MnFeSe4 (C2/m) | r²SCAN+rVV10 | shortest Fe–Se distance 2.43 angstrom | shortest Mn–Se distance 2.47 angstrom
Pt2PdSi (Cmcm) | r²SCAN | shortest Pt–Si distance 2.45 angstrom | shortest Pd–Si distance 2.59 angstrom
KCdSbCl6 (P312) | r²SCAN+rVV10 | shortest Cd–Cl distance 2.63 angstrom | shortest Sb–Cl distance 2.67 angstrom | shortest K–Cl distance 3.09 angstrom
Zr4Cu3Ga (Pmm2) | r²SCAN | nearest-neighbour spacing d(Cu–Cu) 2.51 angstrom | shortest Cu–Ga distance 2.53 angstrom | shortest Zr–Cu distance 2.77 angstrom | shortest Zr–Ga distance 2.79 angstrom
NaBa3NpO6 (R-3c) | r²SCAN | shortest Np–O distance 2.15 angstrom | shortest Na–O distance 2.52 angstrom | shortest Ba–O distance 2.64 angstrom
ZnO (zinc monoxide) (P42/mnm) | r²SCAN | shortest Zn–O distance 1.94 angstrom
Na2NdYSe4 (P2/m) | r²SCAN+rVV10 | shortest Y–Se distance 2.88 angstrom | shortest Nd–Se distance 2.94 angstrom | shortest Na–Se distance 2.99 angstrom
ScHf5C6 (C2/m) | r²SCAN | shortest Hf–C distance 2.30 angstrom | shortest Sc–C distance 2.34 angstrom
NiCu4 (R-3m) | r²SCAN | shortest Ni–Cu distance 2.49 angstrom | nearest-neighbour spacing d(Cu–Cu) 2.51 angstrom
Sc5Ru4Hg (P4/mmm) | r²SCAN | shortest Sc–Ru distance 2.70 angstrom | shortest Sc–Hg distance 3.07 angstrom
CsPuSF2 (Cmcm) | r²SCAN | shortest Pu–F distance 2.21 angstrom | shortest Pu–S distance 2.86 angstrom | shortest Cs–F distance 2.96 angstrom
Cs3PtP2 (C2/c) | r²SCAN+rVV10 | nearest-neighbour spacing d(P–P) 2.18 angstrom | shortest Pt–P distance 2.28 angstrom | shortest Cs–P distance 3.43 angstrom | shortest Cs–Pt distance 3.52 angstrom
C5H6N6S4 (P-1) | r²SCAN+rVV10 | shortest H–N distance 1.01 angstrom | shortest C–H distance 1.09 angstrom | shortest C–N distance 1.30 angstrom | shortest C–S distance 1.74 angstrom
PdGe12Si16P3 (P1) | r²SCAN | shortest Pd–P distance 2.27 angstrom | shortest Si–P distance 2.27 angstrom | nearest-neighbour spacing d(P–P) 2.29 angstrom | shortest Pd–Si distance 2.32 angstrom | nearest-neighbour spacing d(Si–Si) 2.33 angstrom | shortest Ge–P distance 2.34 angstrom
C9H11N3O2S (P-1) | r²SCAN+rVV10 | shortest C–S distance 1.69 angstrom
Hf3Pd2AuAl3 (P-62m) | r²SCAN | shortest Pd–Al distance 2.59 angstrom | shortest Au–Al distance 2.62 angstrom | shortest Hf–Pd distance 2.84 angstrom